Q: What does r²SCAN give for VCu (space group P4/mmm)?
A: The B_0 is 180 GPa.

Q: What does PBEsol give for RhPd5 (space group Cmmm)?
A: The mean atomic volume is 14 Å³/atom.

Q: What does r²SCAN-L give for Co2AgRu4 (space group Imm2) (remark: doubtful: it includes the strain energy of another functional's geometry)?
A: The E_form is 0.3 eV per atom.

Task: estimate the r²SCAN result for TiGa2 (space group Cmmm) (+2.4% uniaxial strain along [010], other dimensions held).
Answer: theoretical bandgap energy 0.0 eV

Task: estimate the LDA result for PN2Cl5 (space group P1) (remark: doubtful).
Answer: CBM effective mass 3.24 m₀

Task: estimate the PBEsol result for YO2 (space group Fm-3m).
Answer: density of states within about 0.2 eV of the Fermi energy 1.462 states/eV per atom, mean carrier speed at the Fermi energy 2.219 10⁵ m/s and total-energy difference E − E_C2/m 310.2 meV per atom

Task: estimate the r²SCAN result for Ag4CuNiSn2 (space group Pm) (uniaxial strain ε = -1% along [100]).
Answer: a 5.185 angstrom, lattice constant b 4.540 angstrom, lattice constant c 5.805 angstrom, ρ 9.630 g cm⁻³, average distance from each atom to its closest neighbor 2.700 angstrom and shortest Cu nearest-neighbour distance 2.668 angstrom

Task: estimate the r²SCAN+D3(BJ) result for MgMn2O8 (space group P-3m1).
Answer: mean atomic volume 14 Å³/atom

Q: What does MACE-MPA-0 (machine-learned potential) give for CoNi3Cu3 (space group I4mm) (remark: without LO-TO splitting)?
A: The highest phonon wavenumber at q = 0 (without LO–TO splitting) is 263 cm^-1.

Q: What does HSE06 give for RhCu2Al4 (space group Cmmm)?
A: The theoretical bandgap energy is 0.0 eV.

Task: estimate the PBEsol+SOC result for MnFePb2 (space group P4/mmm).
Answer: magnetic moment per atom 1.6 μB/atom

Task: estimate the r²SCAN result for RbScHf2O6 (space group P4/mmm).
Answer: mean atomic volume 15 Å³/atom

Q: What does HSE06 give for Cs2CaZn2S4 (space group C2/m) (uniaxial strain ε = +1% along [010])?
A: The a is 15.57 angstrom, the lattice constant b is 4.102 angstrom, the lattice constant c is 8.076 angstrom, the ρ is 3.835 g cm⁻³, the average distance from each atom to its closest neighbor is 2.654 angstrom and the shortest Zn nearest-neighbour distance is 2.285 angstrom.

Q: What does vdW-DF3-opt2 give for Ti2CrAg (space group P4/mmm) (lattice fixed to that of Zr2CrAg)?
A: The density of states within about 0.2 eV of the Fermi energy is 1.015 states/eV per atom.

Task: estimate the PBE0 result for fluorine (space group Fmmm).
Answer: theoretical direct gap E_g,dir 6.598 eV

Task: estimate the r²SCAN result for Ta2NiAs (space group P21/m) (-1% biaxial strain in the (100) plane).
Answer: a 5.167 angstrom, lattice constant b 3.544 angstrom, lattice constant c 6.981 angstrom, ρ 13.66 g cm⁻³, average distance from each atom to its closest neighbor 2.430 angstrom and shortest Ta nearest-neighbour distance 2.590 angstrom